DFT results

Calculations on interstitial hydrogen in amorphous indium silicon oxide (In:Si = 5:1) (site-averaged) with HSE (remark: a learned potential made the glass; not checked against measurements; the RPA puts such levels lower in energy; some of its traps are shallow in r2SCAN, and may ionise in a larger cell) yield an E<sub>c</sub> − ε(+/-) of -0.73 eV and a depth of the ε(+1/-1) transition level below the CBM, after any downhill hop at each charge of -0.80 eV.
Calculations on interstitial oxygen in amorphous gallium zinc oxide (Ga:Zn = 5:1) (site where it relaxes to a peroxide ion in the 0 charge state, with one O coordinated to Ga at 1.92 and 2.02 Å and the other to Zn at 1.99 Å and Ga at 2.05 Å) with HISS (remark: a learned potential made the glass; not checked against measurements, and a related check on crystals missed; a single hole may be bound too weakly; one site in one model) yield an E<sub>c</sub> − ε(0/-) of 2.41 eV, an E<sub>c</sub> − ε(-/2-) of 2.50 eV, an ε(0/-) − E<sub>v</sub> of 2.02 eV and an ε(-/2-) − E<sub>v</sub> of 1.93 eV.
Calculations on NH<sub>2</sub> substituting for Se in freestanding monolayer 2H-WSe<sub>2</sub> with rev-vdW-DF2 (remark: such values missed their lab check) yield an E<sub>c</sub> − ε(0/-) of -0.11 eV.
With HSE06 (relaxed in HSE06), we obtain for interstitial H in amorphous In2O3 (in cells of 150 atoms) (150-atom sample no. 1) (remark: a learned potential made the glass; not checked against measurements; the RPA puts such levels lower in energy) an E<sub>CBM</sub> − ε(+1/-1) for the lowest-energy site at each q (hydride only at q = -1) of -1.47 eV and an E<sub>CBM</sub> − ε(+1/-1), each charge state in its own ground-state site of -0.75 eV.
With HSE06 (relaxed in HSE06), we obtain for O-vacancy defect in an a-In-Mg-O film composition of In:Mg = 5:1 (atomic) (site-averaged) (remark: a learned potential made the glass; not checked against measurements; the RPA puts such levels lower in energy; leaves out sites that trap nothing, so probably too deep for the whole film; some of its traps are shallow in r2SCAN, and may ionise in a larger cell) an E<sub>c</sub> − ε(2+/0) of -0.53 eV, a depth of the ε(+2/0) transition level below the CBM, after any downhill hop at each charge of -0.71 eV and a (+2/0) level depth below E<sub>C</sub>, both charge states fixed at one site of -0.26 eV.
With HSE06 (relaxed in HSE06), we obtain for N on O's site in amorphous Ga-Zn oxide (Ga:Zn = 1:1) (at an O site originally bonded to Ga at 1.85 Å, Ga at 1.89 Å, Zn at 1.97 Å) (remark: a learned potential made the glass; not checked against measurements, and a related check on crystals missed; one site in one model; includes a lasting rearrangement of the glass) an E<sub>c</sub> − ε(0/-) of 1.64 eV, an ε(+/-) − E<sub>v</sub> of 1.18 eV and an ε(0/-) − E<sub>v</sub> of 1.23 eV.
With DD-PBE0, we obtain for interstitial O in amorphous Ga-Zn oxide (Ga:Zn = 1:5) (at a site where it rests at charge 0 as a peroxide ion, with O bonded to Zn at 2.02 Å, Zn at 2.03 Å, Zn at 2.10 Å, and O bonded to Zn at 1.96 Å, Zn at 2.16 Å) (remark: a learned potential made the glass; not checked against measurements, and a related check on crystals missed; one site in one model; a lower form exists; includes a lasting rearrangement of the glass) an E<sub>c</sub> − ε(0/2-) of 1.48 eV and an ε(0/2-) − E<sub>v</sub> of 2.06 eV.
Calculations on interstitial oxygen in amorphous gallium zinc oxide (Ga:Zn = 1:2) (site whose charge-0 minimum is a peroxide ion, with neighbours Zn (1.96 Å), Ga (1.98 Å) for one O and Ga (1.89 Å), Zn (2.08 Å) for its partner O) with DD-PBE0 (remark: a learned potential made the glass; not checked against measurements, and a related check on crystals missed; a single hole may be bound too weakly; one site in one model) yield an E<sub>c</sub> − ε(0/-) of 1.93 eV, an E<sub>c</sub> − ε(-/2-) of 2.44 eV, an ε(0/-) − E<sub>v</sub> of 2.06 eV and an ε(-/2-) − E<sub>v</sub> of 1.55 eV.
With DD-RSH-CAM, we obtain for a silicon substitutional on oxygen (Si<sub>O</sub>) in alpha-gallium sesquioxide (remark: the host's gap may be too wide) an E<sub>c</sub> − ε(4+/2+) of 1.04 eV.
With DD-PBE0, we obtain for Cl on O's site in amorphous In-Ga-Zn oxide (In:Ga:Zn = 1:1:2) (at an O site originally bonded to Ga at 1.88 Å, Zn at 2.02 Å, Zn at 2.07 Å, Zn at 2.08 Å) (remark: a learned potential made the glass; not checked against measurements; one site in one model; one of its charges may have a lower form; may include the glass's own relaxation) an E<sub>c</sub> − ε(+/-) of -0.97 eV.
Calculations on a-InGaZnO<sub>4</sub>:O_i (site where it relaxes to a peroxide ion in the 0 charge state, with one O coordinated to Ga at 1.95 and 2.16 Å and the other to Zn at 1.99 Å and Ga at 2.03 Å) with DD-PBE0 (remark: a learned potential made the glass; not checked against measurements, and a related check on crystals missed; one site in one model; includes a lasting rearrangement of the glass) yield an E<sub>c</sub> − ε(0/2-) of 1.02 eV.